First-principles data

Within ωB97X-D3(BJ), gaseous MoCl3(PMe3)2 (name: trichlorobis(trimethylphosphine)molybdenum) is found to have a shortest center-to-ligand Mo-Cl distance of 2.359 angstrom, a longest center-to-ligand Mo–Cl distance of 2.374 angstrom, a shortest center-to-ligand Mo-P distance of 2.391 angstrom, a longest center-to-ligand Mo–P distance of 2.511 angstrom, a smallest Cl–Mo–Cl bond angle of 94 ° and a maximum Cl–Mo–Cl valence angle of 163 °.